ordered Sn₀.₁Si₀.₉ in No. 44 / r²SCAN / hole mass (harmonic mean over directions) 0.269 m_e / shear modulus (Hill average) 62.63 GPa / Young's modulus (Hill average) 152.3 GPa / Poisson's ratio (Hill average) 0.216 / Vickers hardness (empirical estimate) 9.456 GPa
SrPdH4 in Immm, +1.5% shear strain between [001] and [100] / r²SCAN / mean distance to the nearest neighbour 1.807 Å / shortest distance from H to its first shell of neighbours 1.632 Å / longest distance from H to its first shell of neighbours 1.632 Å